non-crystalline Si3N4 with 4.3 F and 4.3 NH terminations per nm², Cl atom (bonded to Zr; one of 4 alike) of intact adsorbed ZrCl4, adsorption density 0.86 nm⁻²
functional: PBEsol ΔSCF on r2SCAN+rVV10 geometries
remark: not checked against measurements; one small patch, and a learned potential made the glass; the surface is metastable, as it has a lower form
core-level Cl 2p3/2 binding-energy shift (relative to Cl bonded to Zr in gaseous ZrCl4): -2.14 eV

bare Ru(0001), Cl atom (bonded to 3 Ru of the surface) of the adsorbed product of the step SiCl4 → SiCl3* + Cl*, coverage 0.99 per nm²
functional: RPBE ΔSCF on r2SCAN+rVV10 geometries
remark: not checked against measurements; the product may have lower forms
core-level Cl 2p3/2 binding-energy shift (relative to Cl bonded to Si in gaseous SiCl4, after adding the adsorbate-free surface's work function): -2.81 eV

fluorinated monoclinic HfO2(001), with 7.6 bridging F per nm², Cl atom (bonded to Zr; one of 2 alike) of intact adsorbed ZrCl4, coverage 0.95 per nm²
functional: PBEsol ΔSCF on r2SCAN+rVV10 geometries
remark: not checked against measurements; one of several forms of this termination; the surface is metastable, as it has a lower form
core-level Cl 2p3/2 binding-energy shift (relative to Cl bonded to Zr in gaseous ZrCl4): -1.75 eV

Si(100)-p(2×2) (clean, buckled dimers), Cl atom (bonded to Si of the surface) of reacted MoO2Cl2 (split into ClMoO2 (on Si) and Cl (on Si)), adsorption density 0.85 nm⁻²
functional: HSE06 ΔSCF on r2SCAN+rVV10 geometries
remark: not checked against measurements; other products may be lower
core-level Cl 2p3/2 binding-energy shift (relative to Cl bonded to Mo in gaseous MoO2Cl2): -2.54 eV

bare, unpassivated (101) surface of the anatase polymorph of TiO2, Cl atom (bonded to Ti, and to Ti of the surface; one of 3 alike) of intact adsorbed TiCl4, adsorption density 0.86 nm⁻²
functional: r2SCAN ΔSCF on r2SCAN+rVV10 geometries
remark: not checked against measurements
core-level Cl 2p3/2 binding-energy shift (relative to Cl bonded to Ti in gaseous TiCl4): -2.35 eV
initial-state part of the Cl 2p3/2 shift (relative to Cl bonded to Ti in gaseous TiCl4): -0.84 eV
final-state (screening) part of the Cl 2p3/2 shift (relative to Cl bonded to Ti in gaseous TiCl4): -1.51 eV

clean TiN(100), Cl atom (in Cl2Si; bonded to Si, and to Ti of the surface; one of 2 alike) of the adsorbed product of the step SiCl3* → SiCl2* + Cl* (earlier: Si2Cl6 dissociates at its bond to SiCl3; SiCl3 = trichlorosilyl), adsorption density 0.86 nm⁻²
functional: r2SCAN ΔSCF on r2SCAN+rVV10 geometries
remark: not checked against measurements; the program warned about the relaxation's electronic state; the product may have lower forms
core-level Cl 2p3/2 binding-energy shift (relative to Cl bonded to Si in gaseous Si2Cl6, after adding the adsorbate-free surface's work function): -3.90 eV
initial-state part of the Cl 2p3/2 shift (relative to Cl bonded to Si in gaseous Si2Cl6, after adding the adsorbate-free surface's work function): -1.52 eV
final-state (screening) part of the Cl 2p3/2 shift (relative to Cl bonded to Si in gaseous Si2Cl6, after adding the adsorbate-free surface's work function): -2.38 eV

pristine molybdenum (110) substrate, Cl atom (bonded to Si, and to Mo of the surface; one of 2 alike) of intact adsorbed SiCl2, adsorption density 0.89 nm⁻²
functional: r2SCAN ΔSCF on r2SCAN+rVV10 geometries
remark: not checked against measurements; at best metastable, as a reacted form is lower
core-level Cl 2p3/2 binding-energy shift (relative to Cl bonded to Si in gaseous SiCl2, after adding the adsorbate-free surface's work function): -2.58 eV
initial-state part of the Cl 2p3/2 shift (relative to Cl bonded to Si in gaseous SiCl2, after adding the adsorbate-free surface's work function): 0.41 eV
final-state (screening) part of the Cl 2p3/2 shift (relative to Cl bonded to Si in gaseous SiCl2, after adding the adsorbate-free surface's work function): -2.99 eV

clean In0.5Ga0.5As(110), Cl atom (in Cl5Si2; bonded to Si; one of 5 alike) of reacted Si2Cl6 (split into Cl5Si2 (on As) and Cl (on Ga)), adsorption density 0.69 nm⁻²
functional: PBEsol ΔSCF on r2SCAN+rVV10 geometries
remark: not checked against measurements; the alloy is an ordered stand-in; other products may be lower
core-level Cl 2p3/2 binding-energy shift (relative to Cl bonded to Si in gaseous Si2Cl6): -1.38 eV

Al2O3 (amorphous, bare surface), Cl atom (in BCl2; bonded to B, and to Al of the surface) of reacted BCl3 (split into BCl2 (on Al and O) and Cl (on Al)), adsorption density 0.90 nm⁻²
functional: PBEsol ΔSCF on r2SCAN+rVV10 geometries
remark: not checked against measurements; one small patch, and a learned potential made the glass; other products may be lower
core-level Cl 2p3/2 binding-energy shift (relative to Cl bonded to B in gaseous BCl3): -1.05 eV

Si0.5Ge0.5(100), with OH on each dimer's Si and H on its Ge, on alternate sides of the row, Cl atom (bonded to Ge of the surface) of reacted Cl2 (split into Cl (on Ge) and Cl (on Si)), coverage 0.82 per nm²
functional: HSE06 ΔSCF on r2SCAN+rVV10 geometries
remark: not checked against measurements; one random arrangement of the alloy; other products may be lower
core-level Cl 2p3/2 binding-energy shift (relative to Cl bonded to Cl in gaseous Cl2): -4.65 eV

pristine copper (111) substrate, Cl atom (in Cl4W; bonded to W, and to Cu of the surface; one of 3 alike) of the adsorbed product of the step WCl5 → WCl4* + Cl*, adsorption density 1.14 nm⁻²
functional: RPBE ΔSCF on r2SCAN+rVV10 geometries
remark: not checked against measurements; may be in another magnetic state; the product may have lower forms
core-level Cl 2p3/2 binding-energy shift (relative to Cl bonded to H in gaseous HCl, after adding the adsorbate-free surface's work function): -4.40 eV

hydroxylated monoclinic ZrO2(-111) surface (4.5 bridging OH/nm²), Cl atom (bonded to Hf, and to Zr of the surface; accepting an H bond from O; one of 2 alike) of intact adsorbed HfCp2Cl2, adsorption density 0.75 nm⁻²
functional: PBEsol ΔSCF on r2SCAN+rVV10 geometries
remark: not checked against measurements; partly dissociated, with a bond stretched by over 18%; at best metastable, as a reacted form is lower; a bond of the surface opens
core-level Cl 2p3/2 binding-energy shift (relative to Cl bonded to Hf in gaseous HfCp2Cl2): -0.79 eV